hydroxylated α-cristobalite SiO2(101) (single silanols, 4.9 OH/nm²), band of the skeletal bend at N bonded to two C, Hf and N (mixed with the skeletal bend at Hf bonded to two Cl, two N and two O; 2 modes per cell) at the reacting site after the step O-HfCl3* + Me2NNH2 → O-HfCl2(NHNMe2)* + HCl (earlier: HfCl4 binds at O-H and loses Cl as HCl), 1.6 nm² cell / r2SCAN+rVV10 (remark: such values missed their lab check in r2SCAN+rVV10; the product may have lower forms) / harmonic wavenumber (intensity-weighted mean): 483 cm-1 / harmonic wavenumber with D in place of H: 433 cm-1